Calculated properties

PBE+D3(BJ) predicts that a 2D slab of S1 Se1 W1 [#156] (N = 2 layers) (remark: doubtful) has an IP of 5.6 eV.

rev-vdW-DF2 predicts that a 2D slab of S1 Se1 Sn2 [#26] (1 monolayer) has an IP of 4.6 eV.

In experiments on GaN (P63mc), the ionisation energy is 7.5 eV (p-type; sum of electron affinity and band gap). PBE+D3 predicts that the (10-10) surface plane of wurtzite gallium(III) nitride (8.4-Å-thick slab) has an IP of 5.5 eV.

HSE06@PBE predicts that a sheet of BiSbTe3 [C2/m] (2 layers) has an IP of 4.9 eV.

r2SCAN gives a 2D slab of Al4 Ga2 Se5 Te1 (remark: doubtful) an IP of 6.3 eV.

In the lab, CdTe (phase not stated) shows an ionisation energy of 5.78 eV (photothreshold). r2SCAN predicts that the (10-10) surface of wurtzite CdTe [P63mc] (11.9 Å film) has an IP of 5.5 eV.

r2SCAN+D3(BJ) gives a 2D slab of anhydrous lithium hydroxide [#129] (1 monolayer) an IP of 5.4 eV.

r2SCAN gives the (11-20) surface of CdZn3O4 [P3m1] (8.2 Å film) an IP of 6.1 eV.

PBE gives the (11-20) surface plane of Pb4 S5 Sn1 [#166] (8.4-Å-thick slab) an IP of 4.5 eV.

PBE gives the (11-20) surface plane of Ge2 Si1 Sn1 [#160] (H-terminated 4.2 Å slab) an IP of 5.0 eV.

HSE06@PBE predicts that the (010) surface plane of As1 Ga3 P2 [#44] (5.9-Å-thick slab) has an IP of 5.5 eV.

PBE0@PBE gives a 2D slab of Cd1 Cl4 Zn1 [#10] (N = 3 layers) an IP of 9.2 eV.

PBEsol gives a (001) thin film of lead(II) selenide (approx. thickness 9 Å, Sr instead of the outermost Pb) an IP of 4.1 eV.

PBE+D3(BJ) gives a 2D slab of silicon(IV) sulfide [#137] (N = 2 layers) an IP of 5.5 eV.

PBE+D3(BJ) predicts that a 2D slab of In2 S1 Se1 [#164] (N = 2 layers) has an IP of 6.0 eV.

PBEsol gives the (100) surface of HfO2 [Pca21] (5.2 Å film) (remark: doubtful: the cells may differ in a second way, such as a distortion that only some of them made, so their differences needn't come from the stated change) an IP of 7.4 eV.

r2SCAN gives the (11-20) surface plane of Al1 Ga2 In2 P5 [#160] (4.0-Å-thick slab) an IP of 5.9 eV.

LDA gives the (11-20) surface of InVC2 [R3m] (8.5 Å film) an IP of 4.4 eV.

PBEsol+D3(BJ) predicts that the (11-20) surface plane of Cl1 F3 Sr2 [#160] (8.3-Å-thick slab) has an IP of 6.1 eV.

PBEsol gives the (100) surface plane of As1 Cl1 Ga2 [#31] (6.0-Å-thick slab) an IP of 5.4 eV.

r2SCAN predicts that the (10-10) surface of MgS [P63mc] (10.5 Å film) has an IP of 4.5 eV.

PBEsol gives the (010) surface plane of Al1 In4 P3 Sb2 [#160] (8.6-Å-thick slab) an IP of 5.0 eV.

r2SCAN gives the (0001) surface plane of akimotoite (magnesium metasilicate) (18.3-Å-thick slab) an IP of 5.2 eV.

PBEsol gives the (11-20) surface plane of scandium orthoaluminate [#161] (10.1-Å-thick slab) an IP of 6.7 eV.

PBEsol gives the (001) surface plane of trirutile-type magnesium ditantalate (18.4-Å-thick slab) an IP of 7.4 eV.

PBE predicts that a 2D slab of Mo1 S6 W2 has an IP of 5.8 eV.

r2SCAN predicts that a 2D slab of Al4 S2 Se1 Te1 (remark: doubtful) has an IP of 5.7 eV.

PBEsol predicts that the (001) surface plane of caesium triiodide [#62] (5.0-Å-thick slab) has an IP of 6.1 eV.

LDA gives a sheet of Pt2SSe3 [P2/m] (1 layer) an IP of 6.1 eV.

LAK predicts that the (001) surface plane of Hf2 N2 O1 [#15] (9.6-Å-thick slab) has an IP of 2.8 eV.

PBE gives the (11-20) surface plane of aluminium oxide [#160] (10.6-Å-thick slab) an IP of 6.7 eV.

r2SCAN predicts that the (11-20) surface plane of Al1 Ga3 In1 P5 [#160] (5.9-Å-thick slab) has an IP of 5.7 eV.